Simulation summary

## an O vacancy near the interface of HfO2 on In-terminated InP(001), 3.3 Å into the amorphous HfO2 from interface 1, the upper cation-terminated (001) face of InP against HfO2, at a site bonded to 4 Hf, Fermi level at the VBM of InP, against O2 molecules
r2SCAN results
remark: one site in one model; not checked against measurements
ΔE<sub>f</sub>, charge state +1: 4.59 eV
ΔE<sub>f</sub>, charge state 0: 6.31 eV

## CH<sub>3</sub>CHI adsorbed on the Mo(110) surface precovered with 10.7 × 10^14 F atoms/cm², simulation cell of 1.12 nm² in the surface plane
r²SCAN+rVV10//rev-vdW-DF2 results
remark: the same calculation in rev-vdW-DF2 missed its lab check on clean surfaces; the layer rearranges into a higher form than its reference, and a lower one may exist; an adsorbed state may be short-lived; the layer has a lower arrangement that the search missed
E<sub>f</sub> [CH<sub>4</sub>(g)/HI(g)/H<sub>2</sub>(g) reference]: 0.89 eV

## SiH2Cl adsorbed on Ru/Si-terminated CsCl-type RuSi(110) precovered with 12.3 O per nm², 0.97 nm² cell
RPBE//rev-vdW-DF2 results
remark: the same calculation in rev-vdW-DF2 missed its lab check on clean surfaces; the surface itself rearranges; the layer rearranges into a lower form than its reference; the search may have missed a lower arrangement of the layer; may include a further rebuilding of the surface
E<sub>f</sub> [SiH<sub>4</sub>(g)/HCl(g)/H<sub>2</sub>(g) reference]: -0.05 eV
ΔΔE_ads vs. clean surface (positive = weaker binding): 1.46 eV

## TaI2 adsorbed on Al-terminated Al3Ta(110) precovered with 9.3 C per nm², 1.4 nm² cell
rev-vdW-DF2 results
remark: this method missed its lab check on clean surfaces; the surface itself rearranges; the layer rearranges into a lower form than its reference; a pose with a barely broken bond is lower; an adsorbed state may be short-lived; the layer has a lower arrangement that the search missed; the search may have missed a lower arrangement of the layer; may include a further rebuilding of the surface
E<sub>form</sub> (ref. Ta(s), HI(g), H<sub>2</sub>(g)): -4.37 eV

## an O vacancy in amorphous In-Ga-Mg oxide (In:Ga:Mg = 1:1:1), mean over sites, Fermi level at the conduction band minimum, against ½O2
HSE06 (relaxed in HSE06) results
remark: a learned potential made the glass; not checked against measurements; at some sites another trap is over 1 eV lower
ΔE<sub>f</sub> (charge 0): 3.67 eV

## CH<sub>2</sub>OH adsorbed on the Ir(211) surface precovered with 12.8 × 10^14 F atoms/cm², simulation cell of 1.09 nm² in the surface plane
RPBE//rev-vdW-DF2 results
remark: the same calculation in rev-vdW-DF2 missed its lab check on clean surfaces
E<sub>f</sub> [CH<sub>4</sub>(g)/H<sub>2</sub>O(g)/H<sub>2</sub>(g) reference]: 0.90 eV

## As vacancy in the interface region of Al<sub>2</sub>O<sub>3</sub> on As-terminated In<sub>0.5</sub>Ga<sub>0.5</sub>As(001), 3.8 Å into the In0.5Ga0.5As from interface 1, the upper As-terminated (001) face of In0.5Ga0.5As against Al2O3, at a site bonded to 2 Ga + 2 In, Fermi level at the VBM of In0.5Ga0.5As, against grey As
HSE06 results
remark: one site in one model; not checked against measurements
ΔE<sub>f</sub>, charge state +3: 2.69 eV
ΔE<sub>f</sub>, charge state +2: 2.83 eV

## TiCp2 adsorbed on Si/Ti-terminated C54-TiSi2(131) (axes a < b < c)
r²SCAN+rVV10//rev-vdW-DF2 results
remark: the same calculation in rev-vdW-DF2 missed its lab check; an adsorbate's ring lies on the surface, and has nearly left its metal
E<sub>form</sub> (ref. Ti(s), CH<sub>4</sub>(g), H<sub>2</sub>(g)): 8.65 eV

## interstitial O near the interface of SiO2 on the polar faces of GaN, 6.2 Å into the amorphous SiO2 from interface 1, the Ga face, (0001), of GaN against SiO2, bonded to 1 O + 1 Si at charge +1, bonded to 1 Ga + 1 Si at charge -2, Fermi level at the VBM of GaN, against O2 molecules
HISS results
remark: one site in one model; not checked against measurements
ΔE<sub>f</sub>, charge state 0: 1.69 eV

## interstitial-type Si defect near the boundary of a SiO<sub>2</sub> layer on Si<sub>3</sub>N<sub>4</sub>, 6.6 Å into the amorphous Si3N4 from interface 2, bonded to 4 N at charge +4, bonded to 1 H + 2 N + 1 Si at charge -2, Fermi level at the VBM of amorphous Si3N4, against Si
HISS results
remark: one site in one model; its rebonding leaves an atom further out short of a bond; the defect moves or rebonds away from this site; not converged with the cell's size; not checked against measurements
ΔE<sub>f</sub>, charge state +2: -4.79 eV
ΔE<sub>f</sub>, charge state +1: -2.17 eV

## amorphous gallium zinc oxide (Ga:Zn = 5:1 in atomic ratio) with interstitial fluorine, average over sites, Fermi energy at the conduction band bottom, with respect to ½F<sub>2</sub>
DD-PBE0 results
remark: a learned potential made the glass; not checked against measurements
ΔE<sub>f</sub> (charge -1): -4.23 eV

## CF3C(O)CCO adsorbed on Rh(100)
r²SCAN+rVV10//rev-vdW-DF2 results
remark: the same calculation in rev-vdW-DF2 missed its lab check
ΔE<sub>form</sub> (ref. H<sub>2</sub>O(g), CH<sub>4</sub>(g), HF(g), H<sub>2</sub>(g)): 6.67 eV